* amorphous indium gallium oxide with an atomic In:Ga ratio of 1:2, O atom (neighbours Ga at 1.83 Å (which has 4 O), Ga at 1.89 Å (4 O), In at 2.16 Å (4 O)), melt-quench model no. 4, without defects, 1 eV smearing, energy calibration from the experimental ZnO peak position: r2SCAN with half a core hole (remark: not checked against measurements; a learned potential made the glass) O K-edge absorption intensity at the top of peak 1 of 3 (as a cross section) 1.40 Mb, O K-edge XANES peak height (absolute cross section, 2nd of 3 peaks) 0.53 Mb, σ_peak (O K-edge XAS, peak 3 of 3) 0.39 Mb
* amorphous gallium zinc oxide with an atomic Ga:Zn ratio of 1:1, O atom (neighbours Ga at 1.83 Å (which has 4 O), Zn at 1.89 Å (4 O), Ga at 1.90 Å (5 O)), melt-quench model no. 4, without defects, 1 eV smearing, energy calibration from the experimental ZnO peak position: LAK with a full core hole on r2SCAN geometries (remark: not checked against measurements; a learned potential made the glass) O K-edge absorption intensity at the top of peak 1 of 5 (as a cross section) 0.91 Mb, O K-edge XANES peak height (absolute cross section, 2nd of 5 peaks) 0.86 Mb, σ_peak (O K-edge XAS, peak 3 of 5) 1.01 Mb, absolute height of the 4th of 5 oxygen K-edge XAS peaks 0.64 Mb, absolute height of the 5th of 5 oxygen K-edge XAS peaks 0.46 Mb
* amorphous InGaZnO4 (cooled at 270 K/ps), O atom (of a hydroxyl; neighbours In at 2.15 Å (which has 5 O), Zn at 2.30 Å (5 O), In at 2.42 Å (5 O); H at 0.974 Å; 0.97 Å from the defect) at interstitial H (charge +1; as a hydroxyl; nearest metals Zn at 2.6 Å, In at 2.6 Å, In at 2.7 Å, Zn at 2.9 Å and Ga at 3.2 Å), 1 eV broadening, energy scale calibrated to ZnO's measured peak: LAK with a full core hole on r2SCAN geometries (remark: not checked against measurements; a learned potential made the glass; includes a lasting rearrangement of the glass) O K-edge absorption intensity at the top of peak 1 of 2 (as a cross section) 1.37 Mb, O K-edge XANES peak height (absolute cross section, 2nd of 2 peaks) 0.81 Mb
* amorphous gallium zinc oxide with an atomic Ga:Zn ratio of 1:2, O atom (neighbours Ga at 1.93 Å (which has 4 O), Ga at 1.97 Å (4 O), Zn at 2.05 Å (4 O), Ga at 2.08 Å (4 O); 2.69 Å from the defect) at an O vacancy (charge +2; the missing O was bonded to 2 Ga and 2 Zn; nearest metals Ga at 2.1 Å, Zn at 2.4 Å, Zn at 2.8 Å, Ga at 3.0 Å and Zn at 3.4 Å), 1 eV broadening applied, energy calibrant: measured ZnO peak: r2SCAN with half a core hole (remark: not checked against measurements; a learned potential made the glass; includes a lasting rearrangement of the glass) O K-edge absorption intensity at the top of peak 1 of 3 (as a cross section) 1.28 Mb, O K-edge XANES peak height (absolute cross section, 2nd of 3 peaks) 1.52 Mb, σ_peak (O K-edge XAS, peak 3 of 3) 0.50 Mb